Calculated properties

We ran r²SCAN+rVV10 on the reaction C3H8(g) → CH(CH3)2* + H* (dissociative adsorption; CH(CH3)2 goes to the Al adatom and H to the N rest atom) at an adatom and the nearest rest atom (bare Al and bare N) on clean Al-adatom AlN(000-1)-(2×2) surface (surface supercell of 1.00 nm²) and found that its formed C-Al bond length in the final state (FS) is 1.97 Å and its formed H-N bond length in the final state (FS) is 1.02 Å.